DFT results

| Compound | Space group | Functional | Remark | Compression modulus [GPa] | experiment |
|---|---|---|---|---|---|
| Ge$_3$Si$_2$Sn | Cm, No. 8 | GFN1-xTB (tight binding) | - | 71 | - |
| NiTh | Pnma, No. 62 | PET-OMat-S (machine-learned potential) | - | 85 | - |
| Ca$_4$Hf$_3$S$_{12}$Zr | Pm, No. 6 | MACE-MPA-0 (machine-learned potential) | - | 54 | - |
| Cl$_3$KNa$_2$ | Immm, No. 71 | r2SCAN+D3(BJ) | - | 25 | - |
| defect chalcopyrite Al$_2$Se$_4$Zn | - | PET-OMat-S+D3(BJ) (machine-learned potential) | - | 44 | bulk modulus = 43.7 GPa (defect chalcopyrite, second-order Birch-Murnaghan fit, high-pressure X-ray diffraction) |
| Cs4SnPbCl12 | P4/mmm | PET-OMAD-S (machine-learned potential) | - | 10 | - |
| cubic CaO$_3$Ti | Pm$\bar{3}$m, No. 221 | MACE-MPA-0+D3(BJ) (machine-learned potential) | - | 187 | CaO3Ti (GdFeO3-type perovskite, Pnma): bulk modulus = 171 GPa (isothermal, from high-pressure compression) |
| ZnSiN2 | P3m1 | DFT-PBE | - | 167 | - |
| PbSe$_2$Sn | P4/mmm, No. 123 | PET-OMAD-S (machine-learned potential) | - | 47 | - |
| NiPdSi$_2$ | Pmmn, No. 59 | DFT-PBEsol | - | 176 | - |
| MoS$_4$W | P$\bar{6}$m2, No. 187 | GFN1-xTB (tight binding) | doubtful: it relaxed to a cell whose proportions differ from the given one's by over 8% | 59 | - |
| Ni2TiSnO6 | R3 | MACE-MPA-0 (machine-learned potential) | - | 173 | - |
| Ga$_2$InO$_6$Sc | P$\bar{3}$m1, No. 164 | SevenNet-l3i5 (machine-learned potential) | - | 171 | - |
| C$_2$HfSi | P6$_3$mc, No. 186 | DFT-PBEsol | - | 174 | - |
| MoTa$_2$W$_2$ | Cm, No. 8 | EAM (force field) | - | 249 | - |
| GaInSeTe | P3m1, No. 156 | DFT (LDA) | - | 29 | - |